Calculated properties

We ran LDA on r2SCAN+rVV10 geometries on an antipolar Pbca HfO2 (001) slab in vacuum (6 cation layers) (indexed on a 10.0 × 5.2 × 5.0 Å cell, bare, doped with 2 N for O and 1 O vacancy per 52 Å² cell, dopants in the middle layers) (remark: not checked against measurements; includes a rearrangement of a face) and found that its solution energy with NH3 consumed and H2O released is 3.143 eV per N and its size of the change in the vacuum-level discontinuity caused by doping is 2.12 eV.